{"compound": "Sc2IrCrO8", "space_group": "Cmmm", "system": "neutral Ir-on-Sc antisite, 24-atom cell", "method": "DFT-LDA", "density of states within about 0.4 eV of the Fermi level [states/eV per atom]": 0.500, "spin polarisation near the Fermi level [%]": 21.18, "net spin moment of the cell [μB]": 2.777, "largest spin moment on one atom [μB]": 1.622}
{"compound": "Ta3Ru", "space_group": "Fm-3m, cubic", "method": "r²SCAN", "lattice constant a [Å]": 6.429}
{"compound": "MnFeSi", "space_group": "P3m1, trigonal", "system": "neutral Si antisite on the Mn site (SiMn) (14-fold site), 36-atom host supercell", "method": "GGA-PBEsol", "remark": "not the ground state; doubtful: the moment doesn't fit the electron count, so bands are partly filled on this k-mesh", "net spin moment of the cell [μB]": 10.38, "largest spin moment on one atom [μB]": 2.165}
{"compound": "CuGaBr4", "space_group": "I-4, tetragonal", "system": "neutral Ga antisite on the Cu site (GaCu), pure-element reservoirs, 30-atom supercell", "method": "HSE", "formation energy [eV]": 0.30}
{"compound": "NaCl-type GaN", "system": "Eu substitutional on Ga (EuGa), 1-in-27 replacement", "method": "HSE", "remark": "doubtful", "calculated widest gap near the Fermi level [eV]": 2.072, "experimental value": "undoped GaN (phase not stated): band gap = 3.4 eV (direct, approximate)"}
{"compound": "CrNiP", "space_group": "Pnma, orthorhombic", "system": "(001) surface, thickness t = 6.7 Å", "method": "r²SCAN", "remark": "not the ground state; doubtful", "surface energy [J/m²]": 1.87}
{"compound": "CoNi6Cu", "space_group": "P4/mmm, tetragonal", "system": "Ag substitutional on Ni (AgNi) (next to 4 Co and 8 Ni), 1-in-24 replacement", "method": "GGA-PBEsol", "density of states within about 0.4 eV of the Fermi level [states/eV per atom]": 1.271, "spin polarisation near the Fermi level [%]": -62.37, "net spin moment of the cell [μB]": 20.11, "largest spin moment on one atom [μB]": 1.771}
{"compound": "Sc2AgGa2", "space_group": "P4/mbm, tetragonal", "system": "neutral vacant Ga site (VGa), pure-element reservoirs, 30-atom supercell", "method": "HSE", "remark": "doubtful: it includes the strain energy of another functional's geometry", "formation energy [eV]": 1.78}
{"compound": "V2Ti2O7", "space_group": "P-1, triclinic", "method": "GGA-PBEsol", "remark": "without LO-TO splitting", "highest zone-center phonon frequency [cm⁻¹]": 707}
{"compound": "Ga4Al2N3As2P", "space_group": "R3, rhombohedral", "method": "GGA-PBEsol", "formation energy [eV per atom]": -0.34}
{"compound": "LaPo", "space_group": "Fm-3m, cubic", "method": "r²SCAN", "bulk modulus [GPa]": 51}
{"compound": "Sr2Pb", "space_group": "Pnma", "system": "(001) surface, 5.0 Å film", "method": "SevenNet-0 (machine-learned potential)", "surface energy [J/m²]": 0.35}
{"compound": "Cd6HgS6Se", "space_group": "R3m, rhombohedral", "method": "HSE", "calculated widest gap near the Fermi level [eV]": 1.366, "calculated gap between filled and empty levels [eV]": 1.366}
{"compound": "Mg5Zn4Al4", "space_group": "I4/m, tetragonal", "system": "(101) surface, thickness t = 11.3 Å", "method": "DFT-LDA", "remark": "doubtful: it includes the strain energy of another functional's geometry", "surface energy [J/m²]": 0.97}
{"compound": "K3Rb2AuO2Te", "space_group": "P-4m2, tetragonal", "method": "MACE-MPA-0 (machine-learned potential)", "formation energy [eV per atom]": -1.11}
{"compound": "Mg5In", "space_group": "Amm2, orthorhombic", "method": "r²SCAN", "lattice constant a [Å]": 5.184, "lattice constant b [Å]": 3.209, "lattice constant c [Å]": 16.31, "density [g/cm³]": 2.894, "mean distance to the nearest neighbour [Å]": 3.142, "shortest distance between two atoms [Å]": 3.134}